Simulation summary

[r²SCAN+rVV10] amorphous SiO2 with 4.1 OH/nm², trimethylamine adsorbed, in-plane cell area 1.45 nm² (remark: one patch of a glass that a learned potential made; the slab has a lower form): change in surface dipole moment per simulation cell upon adsorption (positive when its positive end faces outward) = 0.34 e Å, zero-point vibrational energy correction to E_ads = 0.02 eV
[r²SCAN+rVV10] amorphous Si3N4 film surface with NH2 and NH site densities of 4.3 and 4.3 nm⁻², respectively, H2 adsorbed on a full inhibitor layer of acetylacetone (enol) (bound by Hacac + NH2* → C5H7O2* + NH3; 3.4 per nm²), in-plane cell area 1.16 nm² (remark: one patch of a glass that a learned potential made; the slab has a lower form): change in surface dipole moment per simulation cell upon adsorption (positive when its positive end faces outward) = -0.01 e Å, zero-point vibrational energy correction to E_ads = 0.06 eV, adsorption entropy ΔS_ads at 250 °C and 1 bar, harmonic approximation = -73 J/(mol K)
[r²SCAN+rVV10] clean Mo(110), imidazole adsorbed, in-plane cell area 1.12 nm²: change in surface dipole moment per simulation cell upon adsorption (positive when its positive end faces outward) = 0.49 e Å, work function change upon adsorption = -0.82 eV, zero-point vibrational energy correction to E_ads = -0.05 eV, adsorption entropy ΔS_ads at 250 °C and 1 bar, harmonic approximation = -199 J/(mol K)
[r²SCAN+rVV10] hydroxylated monoclinic ZrO2(-111), with 4.5 bridging OH per nm², H2 adsorbed on a full inhibitor layer of bis(dimethylamino)dimethylsilane (bound by SiMe2(NMe2)2 + H* → SiC4H12N* + C2H7N; 2.3 per nm²), 1.33 nm² cell: change in surface dipole moment per simulation cell upon adsorption (positive when its positive end faces outward) = 0.06 e Å, zero-point vibrational energy correction to E_ads = 0.11 eV, adsorption entropy ΔS_ads at 250 °C and 1 bar, harmonic approximation = -104 J/(mol K)